Compound & Case & Functional & Remark & Result \\
\hline
amorphous In-Ga-Zn oxide (In:Ga:Zn = 2:1:3) & Ga atom (bonded to 5 O; 2.34 Å from the defect) at interstitial H (charge -1; as a hydroxyl; nearest metals Ga at 2.3 Å, In at 2.7 Å, Zn at 2.7 Å, In at 2.9 Å and In at 3.0 Å) & r2SCAN & such values missed their lab check; a learned potential made the glass; the structure isn't a minimum in HSE06; it may ionize in a larger cell; metals trap two of the electrons, and in HSE06 such forms are almost never as stable as charge +1 & ⁷¹Ga QCC (C_Q) -14.6 MHz; asymmetry parameter η of the electric field gradient tensor 0.09 \\
amorphous In-Ga-Zn oxide (In:Ga:Zn = 1:4:1) & Ga atom (bonded to 4 O; 3.42 Å from the defect) at an O vacancy holding one H (charge -1; as H on metal; the missing O was bonded to 1 In, 2 Ga and 1 Zn; nearest metals Ga at 1.7 Å, Zn at 2.1 Å, In at 2.3 Å, Ga at 2.6 Å and Ga at 3.4 Å) & LAK on r2SCAN geometries & such values missed their lab check; a learned potential made the glass; metals trap two of the electrons, and in HSE06 such forms are almost never as stable as charge +1; includes a lasting rearrangement of the glass & ⁷¹Ga QCC (C_Q) 9.7 MHz \\
gallium zinc oxide (amorphous, 5 Ga per 1 Zn) & Ga atom (bonded to 4 O; 2.34 Å from the defect) at interstitial H (charge +1; as a hydroxyl; nearest metals Ga at 2.3 Å, Ga at 2.4 Å, Ga at 2.6 Å, Zn at 2.6 Å and Ga at 3.1 Å) & LAK on r2SCAN geometries & such values missed their lab check; a learned potential made the glass & ⁷¹Ga QCC (C_Q) 18.7 MHz \\
amorphous Ga-Zn oxide (Ga:Zn = 2:1) & Ga atom (with a share of the trapped electrons; neighbours O at 1.88 and 2.14 Å; H at 1.61 Å; nearest metal Zn at 2.46 Å; 1.19 Å from the defect) at an O vacancy with one H 2.2 Å away (charge -1; as H on metal; the missing O was bonded to 2 Ga and 1 Zn; the metals nearest to the vacant site are Ga at 1.2 Å, Zn at 1.9 Å, Ga at 2.4 Å, Ga at 2.7 Å and Zn at 3.1 Å) & LAK on r2SCAN geometries & such values missed their lab check; a learned potential made the glass; metals trap two of the electrons; the sign means little, as η is near 1 & ⁷¹Ga QCC (C_Q) -43.3 MHz; asymmetry parameter η of the electric field gradient tensor 0.87 \\
amorphous In-Ga-Zn oxide (In:Ga:Zn = 2:3:1) & Ga atom (bonded to 5 O; 3.38 Å from the defect) at an O vacancy holding two H (charge 0; as two H on metals; the missing O was bonded to 1 In, 2 Ga and 1 Zn; nearest metals Ga at 2.0 Å, Ga at 2.2 Å, In at 2.3 Å, Zn at 2.8 Å and Ga at 3.4 Å) & HSE06 on r2SCAN geometries & such values missed their lab check; a learned potential made the glass & ⁷¹Ga QCC (C_Q) 11.3 MHz \\
amorphous In-Ga-Zn-O (In:Ga:Zn = 1:3:2) & Ga atom (bonded to 4 O; 3.64 Å from the defect) at an O vacancy (charge 0; the missing O was bonded to 2 In, 1 Ga and 1 Zn; nearest metals In at 1.8 Å, Zn at 1.9 Å, In at 2.3 Å, Zn at 3.2 Å and Ga at 3.2 Å) & HSE06 on r2SCAN geometries & such values missed their lab check; a learned potential made the glass; includes a lasting rearrangement of the glass & ⁷¹Ga QCC (C_Q) -11.6 MHz \\
amorphous In-Ga oxide (In:Ga = 1:5) & Ga atom (bonded to 4 O; to 5 O without the defect; 2.20 Å from the defect) at an O vacancy (charge +2; the missing O was bonded to 4 Ga; nearest metals Ga at 2.2 Å, Ga at 2.3 Å, Ga at 3.1 Å, Ga at 3.1 Å and Ga at 3.1 Å) & LAK on r2SCAN geometries & such values missed their lab check; a learned potential made the glass; includes a lasting rearrangement of the glass & ⁷¹Ga QCC (C_Q) 10.2 MHz \\
amorphous In-Ga-Zn oxide (In:Ga:Zn = 1:2:1) & Ga atom (bonded to 4 O at 1.82 to 1.86 Å), defect-free, quenched sample 8 & LAK on r2SCAN geometries & such values missed their lab check; a learned potential made the glass & ⁷¹Ga QCC (C_Q) 9.4 MHz \\
indium gallium oxide (amorphous, 3 In per 1 Ga) & Ga atom (bonded to 4 O; 2.92 Å from the defect) at interstitial H (charge -1; as H on metal; nearest metals In at 1.8 Å, In at 2.0 Å, Ga at 2.9 Å, In at 3.1 Å and In at 3.3 Å) & HSE06 on r2SCAN geometries & such values missed their lab check; a learned potential made the glass; usually not the lowest form at this charge & ⁷¹Ga QCC (C_Q) 28.7 MHz \\
gallium zinc oxide (amorphous, 1 Ga per 1 Zn) & Ga atom (bonded to 4 O at 1.81 to 1.93 Å), undefected host, quenched structure no. 8 & r2SCAN with semicore states & such values missed their lab check; a learned potential made the glass; the sign means little, as η is near 1 & ⁷¹Ga QCC (C_Q) 13.7 MHz \\
amorphous In-Ga-Zn oxide (In:Ga:Zn = 3:2:1) & Ga atom (bonded to 4 O; 2.48 Å from the defect) at interstitial H (charge -1; as a hydroxyl; nearest metals Ga at 2.5 Å, Ga at 2.6 Å, Ga at 2.6 Å, In at 2.8 Å and In at 2.8 Å) & HSE06 on r2SCAN geometries & such values missed their lab check; a learned potential made the glass; it may ionize in a larger cell; metals trap two of the electrons, and in HSE06 such forms are almost never as stable as charge +1; includes a lasting rearrangement of the glass; the sign means little, as η is near 1 & ⁷¹Ga QCC (C_Q) -8.1 MHz \\
Ga$_{2}$O$_{3}$ with an amorphous structure & Ga atom (bonded to 4 O at 1.85 to 1.90 Å), undefected host, quenched structure no. 5 & LAK on r2SCAN geometries & such values missed their lab check; a learned potential made the glass & ⁷¹Ga QCC (C_Q) -13.4 MHz \\